Task: estimate the LDA result for B-substituted wurtzite AlN (16.7% cation-site substitution) ((0001) layer biaxially strained by +1%, one quasi-random Al<sub>40</sub>B<sub>8</sub>N<sub>48</sub> structure, one polar domain) (remark: not checked against measurements).
Answer: elastic constant C<sub>11</sub> 408 GPa, elastic constant C<sub>12</sub> 137 GPa, elastic constant C<sub>13</sub> 122 GPa, elastic constant C<sub>33</sub> 372 GPa and elastic constant C<sub>44</sub> 131 GPa

Q: What does a mean-field microkinetic model on r²SCAN+rVV10//rev-vdW-DF2 (worse than guessing on published processes) give for the thermal ALD recipe for Mo on Mo(110) that doses Mo(CH2CHCH2)Cp(CO)2, CH<sub>3</sub>CH<sub>2</sub>I and H<sub>2</sub> in that order (doses: 10 Pa for 2 s then 100 Pa for 10 s then 100 Pa for 10 s, with 5 s purges) (remark: this model missed its lab check; the precursor already loosens a ligand as it lands; the model has no sink for the precursor's carbon, so any that stays limits growth; no growth of Mo, with solid C favoured; that may be false, as this functional puts deposition too far uphill)?
A: The net Mo atom uptake per ALD cycle at 100 °C is 0.00 atoms/nm².

Task: estimate the PBEsol on rescaled r²SCAN geometries result for a free-standing wire, 0.95 nm across and running along [100], of PtAl (P2<sub>1</sub>3) (24 atoms/cell, cell formula Al<sub>12</sub>Pt<sub>12</sub>) (remark: not checked against measurements).
Answer: excess energy with respect to bulk at 0 K 0.765 eV atom⁻¹ and excess energy normalized by the nominal surface area at 0 K 2.02 J/m^2

Task: estimate the transition-state theory on r²SCAN+rVV10 result for the reaction O-H* + Ru(tmm)(CO)3 → O-Ru(CO)3(tmm·H)* (Ru(tmm)(CO)3 = tricarbonyl(trimethylenemethane)ruthenium) at a full inhibitor layer of trimethoxy(propyl)silane (bound by Si(nPr)(OMe)3 + H* → SiC5H13O2* + CH4O; 1.6 per nm²) on amorphous Ta2O5 with 4.7 OH per nm² (1.27 nm² cell, gas at 10 Pa) (remark: not checked against measurements; a higher saddle may lie on the way; an unconfirmed saddle; one patch of a glass that a learned potential made; the slab has a lower form; with estimated vibrations).
Answer: Arrhenius activation energy at 250 °C, relative to the adsorbed state 1.42 eV, log10 of the attempt frequency for reaction from the adsorbed state in s⁻¹ at 250 °C 13.3, log10 k<sub>fwd</sub> (k<sub>fwd</sub> in s⁻¹, adsorbed reactant) at 250 °C -0.4, log10 of the reverse rate constant in s⁻¹ at 250 °C 0.7 and log10 of the gross forward rate per site in s⁻¹ at 250 °C, not corrected for the reverse reaction -8.1

Task: estimate the HSE06 on r²SCAN+rVV10 geometries result for Mg-substituted wurtzite ZnO (33.3% cation-site substitution) (film orientation (0001), -2% biaxial strain, single quasi-random Zn<sub>32</sub>Mg<sub>16</sub>O<sub>48</sub> supercell, lowest unconstrained path located for switching 48 formula units) (remark: not checked against measurements).
Answer: ferroelectric switching barrier 57.1 meV per formula unit

Q: What does scalar-relativistic CCSD(T) give for the isolated neutral K–Te diatomic system (lowest-energy electronic solution found, head-on encounter, energy as E<sub>CM</sub>) (remark: not checked against measurements)?
A: The internuclear separation at closest approach for E = 1000 eV is 0.604 angstrom and the internuclear separation at closest approach for E = 3000 eV is 0.4094 angstrom.

Task: estimate the HSE06 result for regular Al-O bond near the a-Al<sub>2</sub>O<sub>3</sub>/a-In<sub>3</sub>GaZn<sub>2</sub>O<sub>8</sub> interface (2.8 Å into the amorphous Al2O3 from interface 2, total charge 0, reaction: Al-O + H2 → Al-H + H-O) (remark: one path at one site in one model; the products have a lower arrangement; not checked against measurements).
Answer: back-reaction barrier, E<sub>b</sub>,rev 0.13 eV and reaction energy ΔE<sub>r</sub> (E<sub>FS</sub> − E<sub>IS</sub>) 0.44 eV

Q: What does r²SCAN+rVV10 on rev-vdW-DF2 geometries give for an ordered monolayer of the thiol C2H6S (R-SH → RS* + H*, R = ethyl, H* on a surface anion) on bare m-HfO<sub>2</sub>(-111) surface (1-molecule cell, 2.29 molecules/nm²) (remark: this kind of calculation missed its lab check; such changes were mostly too negative)?
A: The ΔWF upon coating (vacuum-level offset, band bending not included) is -0.76 eV.

Task: estimate the scalar-relativistic LDA result for the isolated neutral He–Nb diatomic system (zero of energy at infinitely separated atoms, lowest electronic state obtained) (remark: not checked against measurements).
Answer: interaction potential at an internuclear distance of 0.07 Å 9745.6 eV, interaction potential at an internuclear distance of 0.1 Å 5694.3 eV, interaction potential at an internuclear distance of 0.125 Å 3944.7 eV, interaction potential at an internuclear distance of 0.15 Å 2858.2 eV, interaction potential at an internuclear distance of 0.2 Å 1660.7 eV and interaction potential at an internuclear distance of 0.25 Å 1072.5 eV

Task: estimate the r²SCAN+rVV10 result for the etch step (*Ge)2GeBr2 + HF(g) → (*Ge)GeBr2F + *GeH (HF breaking the Ge-Ge back bond; once the site has reacted with 1 Br2) on Ge(100)-2×1 with the dangling bond of every dimer atom saturated by one Br (computational cell spanning 1.28 nm² in the surface plane) (remark: a ligand bridges two atoms, which the equation doesn't show; includes the strain of a crowded layer; other bonds change too).
Answer: vibrational zero-point correction to the product energy with respect to the infinitely separated reactants -0.03 eV

Task: estimate the HSE06+rVV10 on r²SCAN+rVV10 geometries result for one Rh adatom on free-standing monolayer 1H-MoS<sub>2</sub> with two S vacancies, one per face at the closest possible separation, under 4% biaxial tensile strain (relaxed adsorbed position, 79 atoms per periodic cell of the sheet).
Answer: HOMO level, with the atom-side vacuum level as zero -6.06 eV and energy of the lowest unoccupied state referenced to the atom-side vacuum level -5.16 eV

Task: estimate the rev-vdW-DF2 result for loss of one H atom from adsorbed AlH(CH<sub>3</sub>)<sub>2</sub> to the surface, forming Al(CH<sub>3</sub>)<sub>2</sub>* and H*, on Al-terminated RuAl(100) (remark: this method missed its lab check).
Answer: activation barrier relative to the adsorbed reactant 1.08 eV and E<sub>TS</sub> relative to the gas-phase reactant -0.91 eV

Task: estimate the B2GP-PLYP-D3(BJ)//ωB97X-D3(BJ) result for the gas-phase dissociative ionization e⁻ + CuF(NH2) → CuF + NH2⁺ + 2 e⁻ (remark: not checked against measurements; the double hybrid and the other functionals disagree).
Answer: E<sub>th</sub> (thermochemical, 0 K) 12.91 eV

Task: estimate the transition-state theory on HSE06-D3(BJ)//r²SCAN+rVV10 result for the reaction O-H* + Hf(MeCp)2Me(OMe) → O-Hf(MeCp)2Me* + MeOH (Hf(MeCp)2Me(OMe) = methoxo(methyl)bis(methylcyclopentadienyl)hafnium) on amorphous TiO<sub>2</sub> surface bearing 4.1 OH groups per nm² (cell footprint 1.46 nm², gas pressure set to 10 Pa) (remark: r2SCAN+rVV10 missed its lab check on sticking probabilities; one patch of a glass that a learned potential made; with estimated vibrations).
Answer: Arrhenius activation energy at 250 °C, relative to the adsorbed state 0.36 eV, log10 k<sub>fwd</sub> (k<sub>fwd</sub> in s⁻¹, adsorbed reactant) at 250 °C 11.0, log10 of the reverse rate constant in s⁻¹ at 250 °C 9.7 and log10 of the fraction of impinging molecules that react at 250 °C 0.0

Task: estimate the CCSD(T)//ωB97X-D3(BJ) result for gaseous SiH2I2 (name: diiodosilane) (remark: not checked against measurements).
Answer: adiabatic IP (cation undergoes rearrangement) 9.33 eV, AEA 1.11 eV and vertical detachment energy of the anion 2.43 eV

Task: estimate the HSE06 result for a pair made of Si at the In position and a vacancy on the O sublattice in bixbyite indium oxide (lowest-energy configuration for each charge state) (remark: an unsure charge correction; not checked against measurements).
Answer: relaxation volume of the defect with charge +3, electron chemical potential at the VBM -3.1 Å3 and V<sub>rel</sub> (q = +3, E<sub>F</sub> = CBM) 14.8 Å3